Calculated properties

PET-OMAD-S (machine-learned potential) run on cubic PbCsCl3, +3% uniaxial strain along [110], other dimensions held finished: strain-induced change in total energy = 3.526 meV per atom, uniaxial stress σ (positive in tension) = 1.013 GPa
DSH run on AlOBr (#59) finished: calculated VBM–CBM gap = 6.89 eV
G0W0+BSE run on Zn3LiKO4 (#8) finished: refractive index at λ = 589 nm from the Bethe–Salpeter equation = 2.008
GGA-PBEsol run on BiCdP (#5) finished: volume = 26.8 Å^3/atom
DFT-LDA run on N (#194), at 1.5 GPa finished: volume = 15.2 Å^3/atom
r2SCAN+SOC run on Pb5In7 (#25), +2.25% biaxial strain in the (001) plane (remark: doubtful) finished: strain-induced change in total energy = 3.312 meV per atom
vdW-DF-C09 run on Cs2GeClBr3 (#71), -3% biaxial strain in the (001) plane finished: CBM effective mass = 0.16 mₑ
r2SCAN meta-GGA run on GaLuO3 (#74), on the lattice of LaGaO3 finished: mean NN distance = 2.079 Å, mean Lu-site bond distance (CN = 5) = 2.296 Å
GGA-PBEsol run on MgCs2H4 (#139) finished: elastic modulus C33 = 30.57 GPa, elastic modulus C44 = 7.38 GPa, Hill-averaged Poisson ratio = 0.205, longitudinal wave velocity of the polycrystalline aggregate = 3.043 km/s, aggregate shear-wave velocity VS = 1.853 km/s, Debye temperature derived from elastic moduli = 229.6 K
evGW@r2SCAN run on In2BAl2P5 (#119) finished: calculated minimum vertical band gap = 1.657 eV
DFT-LDA run on CoLiRbSe2 (#119), on the lattice of RbLiCdSe2 finished: DOS within ~0.2 eV of EF = 0.796 states/eV per atom, spin polarisation near the Fermi level = -59.97 %, largest local magnetic moment (spin contribution) = 2.107 μ_B
optPBE-vdW run on ordered CsLaTe0.5Se1.5 (#156) finished: lowest ω_opt(Γ) (< 0 if imaginary) = 29.89 cm-1
r2SCAN meta-GGA run on ordered In0.75Ga0.25P0.75As0.25 (#8) finished: mean As-site bond distance (CN = 4) = 2.596 Å
DFT-LDA run on C10H6B2F4N4 (#12) finished: CBM effective mass = 3.45 mₑ
PET-OMat-S (machine-learned potential) run on Pt3Pd3Ge8 (#10), P2/m order with 100% unlike pairs finished: volume = 18.2 Å^3/atom
SevenNet-l3i5 (machine-learned potential) run on InAgTe2 (#26) finished: relative energy E_rel (reference: Pna21 ordering) = 0.201 meV per atom
r2SCAN meta-GGA run on Ir7Ga3 (C2/m) finished: DOS within ~0.2 eV of EF = 0.917 states/eV per atom
SevenNet-l3i5 (machine-learned potential) run on VCrIr6 (P4/mmm) finished: lowest ω_opt(Γ) (< 0 if imaginary) = 63.54 cm-1
GGA-PBEsol run on Ta2Sr3O8 (#166), -2% uniaxial strain along [1-100] (remark: doubtful: the cells may differ in a second way, such as a distortion that only some of them made, so their differences needn't come from the stated change) finished: CBM effective mass = 0.42 mₑ
r2SCAN+D3(BJ) run on HfSe2 (#166) finished: heat of formation = -1.56 eV per atom
DFT-LDA run on ZnPt2Sc (#225) finished: DOS within ~0.2 eV of EF = 0.537 states/eV per atom, Fermi-surface average of vF = 6.530 10⁵ m/s
r2SCAN+rVV10 run on Bi4GaSe7 (#164) finished: heat of formation = -0.40 eV per atom
HSE06 hybrid DFT run on BeO2 (Pa-3) finished: CBM effective mass = 1.42 mₑ
MACE-MPA-0+D3(BJ) (machine-learned potential) run on ordered Cd0.75Mg0.25S0.75Se0.25 (#38) finished: bulk modulus B = 54 GPa